Calculated properties

* model structure 3 for the SiO2-on-Si(001) system, Si atom (bonded to 3 Si at 2.35 to 2.46 Å; 2.4 Å from the defect's centre; 2.5 Å into the Si from the interface) at a Si vacancy with added 2 H (charge 0; 3.4 Å into the Si from the interface) in a stack: r²SCAN ΔSCF on HSE06 geometries (remark: atoms' shifts narrowly missed their lab check; one small model of the interface; the frozen core made Si's shifts 12% too large in test molecules) Si 2p core-level binding-energy shift ΔE_B from the average peak position inside the pristine silicon -0.06 eV
* a-InGaZnO (In:Ga:Zn = 3:1:2), Ga atom (bonded to 4 O; 3.66 Å from the defect) at an O vacancy holding one H (charge +1; as H on metal; the missing O was bonded to 1 In and 2 Zn; nearest metals Zn at 1.9 Å, Zn at 2.0 Å, In at 2.1 Å, In at 3.3 Å and Ga at 3.4 Å): LAK on r²SCAN geometries (remark: such values missed their lab check; a learned potential made the glass) ⁷¹Ga quadrupole coupling constant (C_Q) -10.2 MHz
* single interstitial Sb atom in a-Ti35Al15N50, relaxed from the largest voids, mean over sites: PBEsol on r²SCAN geometries (remark: the same calculation in r2SCAN missed its lab check; a learned potential made the glass; other atoms move most in some hops; single hops understate the barrier to diffusion) activation energy of the lowest-barrier elementary jump 2.23 eV, saddle-point energy of the lowest-barrier hop relative to bulk Sb 3.74 eV
* MoO(PhEt) adsorbed on Mo(321) precovered with 13.2 O per nm², 1.67 nm² cell, PhEt: ethylbenzene: optB88-vdW//rev-vdW-DF2 (remark: the same calculation in rev-vdW-DF2 missed its lab check on clean surfaces; the layer has a lower arrangement that the search missed) formation energy ΔE_f with respect to solid molybdenum and gaseous CH4, H2O and H2 4.23 eV
* isolated platinum adatom on the (0001) surface of titanium subjected to 1.5% tensile biaxial strain: transition-state theory on r²SCAN+rVV10 with PBEsol's prefactor (remark: not checked against measurements) hopping rate per path in the easiest direction at 25 °C 1.3e+09 s⁻¹, hopping rate per path in the easiest direction at 100 °C 5.9e+09 s⁻¹, hopping rate per path in the easiest direction at 250 °C 3.3e+10 s⁻¹, hopping rate per path in the easiest direction at 400 °C 8.5e+10 s⁻¹
* 4H-silicon carbide in P63mc, No. 186, Ga at the Si position neighboring the C self-interstitial, 4H polytype, charge -1, on the Si site with 4 C at 1.88 to 1.89 Å and the C site with 4 Si at 1.88 to 1.90 Å, atom: Si with 5 C at 1.86 to 1.94 Å, 1.9 Å from the defect: r²SCAN ΔSCF (remark: such values missed their lab check; the frozen core may make Si's shifts 10 to 20% too large) Si 2p binding energy shift with respect to the corresponding site in the pristine bulk -0.65 eV, Si 2p core-level binding energy shift relative to the average over Si sites in the perfect crystal -0.63 eV, Si 2p BE shift due to initial-state effects, relative to the same lattice site in the pristine bulk -0.59 eV, screening contribution to the Si 2p binding-energy shift with respect to the corresponding site in the pristine crystal -0.06 eV
* molybdenum disilicide in I4/mmm, No. 139, interstitial B neighboring a missing Mo atom, in a hole beside the vacant site: RPBE + defect scattering theory (remark: not checked against measurements; only the initial slope, as a whole at.% may add far less) Tr(Δρ_0)/(3c) (c → 0) 417 μΩ cm per at.%
* amorphous In-Ga oxide (In:Ga = 1:5), O atom (bonded to 1 In and 2 Ga; 3.97 Å from the defect) at an O vacancy (charge +2; the missing O was bonded to 3 Ga; nearest metals Ga at 1.9 Å, Ga at 2.2 Å, Ga at 2.8 Å, Ga at 3.0 Å and Ga at 3.3 Å): HSE06 on r²SCAN geometries (remark: such values missed their lab check; a learned potential made the glass; includes a lasting rearrangement of the glass) ¹⁷O C_Q 5.52 MHz
* wurtzite gallium(III) nitride, Zn at the Ga position neighboring a missing Ga atom, charge -1, spin 3/2, about C1 symmetry, nucleus: N with 3 Ga at 1.93 Å, 3.6 Å from the atom with the most spin: r²SCAN on HSE06 geometries C_Q(¹⁴N) 3.62 MHz, ∫(ρ↑ − ρ↓) dV over the atom's Voronoi cell 0.779 electrons
* scandium trialuminide in Pm-3m, No. 221, randomly distributed Cu_Al substitutional defects, 12.0 per 100 lattice sites, or 16% of the Al sites: GGA-PBEsol typical Cu–Cu NN distance 2.88 Å, typical distance d(Cu–Sc) to the closest Sc atom 2.85 Å, typical distance d(Cu–Al) to the closest Al atom 2.73 Å, typical Sc–Sc NN distance 3.99 Å, typical distance d(Sc–Al) to the closest Al atom 2.82 Å, typical Al–Al NN distance 2.80 Å
* the aqueous cleavage of the Si-N bond of SiF3-NHSi(OH)3 (a cluster model of silicon nitride) by water (helped by H3PO4), 3 further explicit waters, etchant at 1 mol/L, associative path: r²SCAN-D4/SMD//B3LYP-D4 (remark: this method missed its lab check; ωB97M-V's Si-N barriers are far below those from measured etch rates) Gibbs free energy barrier at 25 °C (largest rise from the reactants or any preceding minimum) 57.4 kJ/mol, log10 k (Eyring, per bond, k in s⁻¹, 25 °C, 1 M etchant) 2.7
* SiO2 (amorphous, surface OH: 4.1 nm⁻²), band of the Si-O stretch of OH bonded to Si (the lower in wavenumber of 2 such; one mode per cell) at the reacting site after the step O-H* + O-MoOCl3* → (O)2MoOCl2* + HCl (earlier: MoOCl4 binds at O-H and loses Cl as HCl), 1.5 nm² cell: GGA-PBEsol (remark: not checked against measurements; one small patch, and a learned potential made the glass; another conformer than in r2SCAN+rVV10; the product may have lower forms) absolute IR intensity A per cell (E-field perpendicular to the surface) 6.0 km/mol
* (0001) face of beta-Si3N4 carrying 6.0 NH2 sites and 6.0 NH sites per nm², band of the rock of CH3 bonded to C (mixed with the rock of CH3 bonded to N; one mode per cell) at the reacting site after the step N-Hf(NH2)(NEtMe)2* + NH3 → N-Hf(NH2)2(NEtMe)* + HNEtMe (earlier: Hf(NEtMe)4 binds at N-H and loses NEtMe as HNEtMe, then NH3 replaces the grafted group's NEtMe with NH2, releasing HNEtMe), 1.5 nm² cell: r²SCAN+rVV10 (remark: the product may have lower forms) share of the assigned vibration in the band 44 %
* an O vacancy near the interface of amorphous La2O3 on amorphous HfO2, 5.2 Å into the amorphous HfO2 from interface 2, at a site bonded to 3 Hf: HSE (remark: one site in one model) net spin moment of the cell at charge +2 0.00 Bohr magnetons, shortest Hf-Hf distance across the vacancy in charge state +2 3.71 Å
* a-InGaZnO (In:Ga:Zn = 2:1:1), O atom (bonded to 3 In and 1 Ga at 1.88 to 2.23 Å), defect-free, quenched sample 8: LAK on r²SCAN geometries (remark: such values missed their lab check; a learned potential made the glass) ¹⁷O C_Q 1.46 MHz
* a Ga dangling bond (backed by two Sb and one O) near the interface of Al2O3 on Ga-terminated GaSb(001), 0.2 Å into the GaSb from interface 1, the upper cation-terminated (001) face of GaSb against Al2O3, total charge 0, reaction: Ga• + H2O → Ga-OH + H: RPBE (remark: one path at one site in one model; the released atom ends up bonded, not free; the products have a lower arrangement; not checked against measurements) relative energy of the final state (zero: separated neutral dangling bond and H2O gas molecule) 0.80 eV
* V_Ga-H complex near the interface of Al2O3 on GaN(0001), 3.4 Å into the GaN from interface 1, the Ga face, (0001), of GaN against Al2O3: HISS (remark: one site in one model; the same calculation in HSE06 missed its lab check) thermodynamic charge-state transition energy (-1/-2) from the valence band top of GaN 2.35 eV
* monoclinic hafnia in P21/c, No. 14, Sn at the Hf position neighboring Ta at the Hf position, charge 0, spin 1/2, about C1 symmetry, nucleus: O with 2 Hf at 2.02 to 2.10 Å and 1 Sn at 2.08 Å, 2.08 Å from the atom with the most spin: HSE (remark: this charge is never the stable one) ¹⁷O isotropic hyperfine coupling constant -67.8 MHz, A_dip(¹⁷O) (A∥ = A_iso + 2A_dip) -9.40 MHz, ¹⁷O NQCC -2.98 MHz, η_Q 0.47, ∫(ρ↑ − ρ↓) dV over the atom's Voronoi cell 0.062 electrons, local s-channel spin population (PAW-sphere projection) 0.008 electrons
* indium(III) phosphide in F-43m, No. 216, ordered substitutional alloy with C occupying 1/8 of the P sites, neutral In8P7C cell of symmetry F-43m, in shear on (111) along [11-2], other stresses relaxed: r²SCAN normal strain ε_n across the shear plane at γ = 21% -0.7 %, normal strain ε_n across the shear plane at γ = 24.5% -0.9 %, normal strain ε_n across the shear plane at γ = 28% -1.2 %, normal strain ε_n across the shear plane at γ = 31.5% -1.5 %, normal strain ε_n across the shear plane at γ = 35% -1.9 %, normal strain ε_n across the shear plane at γ = 36.8% -2.0 %
* gaseous AlCl2(hmds)⁺, doublet, cation of: (bis(trimethylsilyl)amido)dichloroaluminium: ωB97X-D3(BJ) net Hirshfeld charge on the Al atom 0.55 e, charge on each chlorine atom by Hirshfeld partitioning -0.13 e, Hirshfeld charge on the hexamethyldisilazide ligand 0.70 e, Al Hirshfeld spin population 0.04, spin population (Hirshfeld) of each chlorine atom 0.02, Hirshfeld spin population on the bis(trimethylsilyl)amido ligand 0.93
* a-InGaZnO (In:Ga:Zn = 1:4:1), Ga atom (neighbours O at 1.83, 1.89 and 1.94 Å; H at 1.52 Å; nearest metal Ga at 3.11 Å; 1.52 Å from the defect) at an O vacancy holding one H (charge -1; as H on metal; the missing O was bonded to 1 In and 2 Ga; nearest metals In at 1.7 Å, Ga at 1.9 Å, Ga at 1.9 Å, Ga at 3.2 Å and Ga at 3.6 Å): HSE06 on r²SCAN geometries (remark: such values missed their lab check; a learned potential made the glass; metals trap two of the electrons, and in HSE06 such forms are almost never as stable as charge +1) ⁷¹Ga quadrupole coupling constant (C_Q) -26.8 MHz, asymmetry parameter η of the electric field gradient tensor 0.45
* Si• with Ge, O and Si back bonds near the interface of HfO2/SiO2 on Si0.5Ge0.5(001) coherently strained to Si, 0.7 Å into the Si0.5Ge0.5 from interface 1, the upper (001) face of Si0.5Ge0.5 against SiO2, total charge 0, reaction: Si• + HF → Si-F + H: r²SCAN+rVV10 (remark: one path at one site in one model; not checked against measurements) reaction energy from isolated reactants to isolated products -0.23 eV
* monoclinic zirconium dioxide, Ru at the Zr position, charge -1, spin 1/2, about C1 symmetry, nucleus: Ru with 6 O at 1.99 to 2.23 Å, part of the defect and with the most spin: HSE (remark: transition-metal guests' couplings missed their lab check; the orbital term is left out, and may be large) ¹⁰¹Ru A-tensor principal component (smallest in magnitude) 15.0 MHz, ¹⁰¹Ru HFC principal value A_i (middle in magnitude) 73.2 MHz, ¹⁰¹Ru A-tensor eigenvalue with the largest absolute value 132 MHz, core-polarization part of the isotropic ¹⁰¹Ru hyperfine coupling 22.3 MHz
* cubic boron nitride, C at the B position neighboring Mg at the B position, in its lowest form at each charge: HSE (remark: not checked against measurements) lowest principal elastic dipole moment at charge -2 and E_F = E_v (positive sign: defect expands the lattice) 23.6 eV, median eigenvalue of P_ij for q = -2 and E_F = E_v (positive = lattice expansion) 31.8 eV, maximum principal elastic dipole, charge -2, E_F − E_VBM = 0 (positive for expansion) 49.9 eV
* gas-phase ligand-exchange reaction HfI4 + In(CH3)3 → Hf(CH3)I3 + In(CH3)2I: transition-state theory with Eckart tunneling on PW6B95-D3(BJ)//ωB97X-D3(BJ) (remark: not checked against measurements; overstated, as the saddle lies below the reactants) log10 k_HPL at 100 °C (k in cm³/molecule/s) -12.5, log10 k_HPL at 200 °C (k in cm³/molecule/s) -13.1, log10 k_HPL at 300 °C (k in cm³/molecule/s) -13.5, log10 k_HPL at 400 °C (k in cm³/molecule/s) -13.7
* Si(111) with a full top-site H termination (one H per top Si atom) after adsorbing 1.7 HCl per nm², removal of one surface atom as SiCl2(g), 1.15 nm² cell: rev-vdW-DF2//r²SCAN+rVV10 (remark: not checked against measurements; a rebuilt layer, which a real surface needn't reach; an upper bound) ΔE_rem (minimum over sites found, any ligands supplied by the surface) 1.68 eV
* ZrO2 with the monoclinic P21/c structure and dual cation substitution by Ca (6.25%) and Nb (12.5%), stress-free, one quasi-random Zr26Nb4Ca2O64 cell: r²SCAN+rVV10 (remark: not checked against measurements) bulk modulus K (VRH) 164 GPa, G_H 91 GPa
* solution-phase reaction [TeO(OH)5]⁻ + C4H6O6 ⇌ [Te(C4H3O6)(OH)4]⁻ + 2 H2O in water, ligand, in any protonation state: L-tartrate: ωB97M-V/SMD//B3LYP-D4 with 12 explicit outer waters plus a DLPNO-CCSD(T) correction found without them (remark: not checked against measurements, and ωB97M-V/SMD's mean absolute error on binding constants is 2.5 log units) log K_eq at 25 °C 5.4
* iridium in Fm-3m, No. 225, randomly distributed Nb_Ir substitutional defects, 12.0 per 100 lattice sites: GGA-PBEsol typical Nb–Nb NN distance 2.91 Å, typical distance d(Nb–Ir) to the closest Ir atom 2.66 Å, typical Ir–Ir NN distance 2.69 Å
* a-Ga2O3, Ga atom (bonded to 5 O; 3.08 Å from the defect) at an O vacancy (charge +2; the missing O was bonded to 3 Ga; nearest metals Ga at 1.7 Å, Ga at 2.1 Å, Ga at 2.8 Å, Ga at 3.1 Å and Ga at 3.6 Å): HSE06 on r²SCAN geometries (remark: such values missed their lab check; a learned potential made the glass; includes a lasting rearrangement of the glass) ⁷¹Ga quadrupole coupling constant (C_Q) 23.6 MHz
* Sb in place of one Ru atom 4.2 Å below the Al/Ru-terminated RuAl(110) surface: BEEF-vdW on rescaled rev-vdW-DF2 geometries (remark: the same calculation in rev-vdW-DF2 missed its lab check on pure metals) substitution energy of Sb for Ru (Sb referenced to gas-phase SbH3 minus 3/2 H2, Ru to solid Ru) 0.43 eV
* ZnO in P63mc, wurtzite structure, in biaxial tension in (11-20), equal strains in the plane, free along its normal: r²SCAN initial biaxial modulus 190 GPa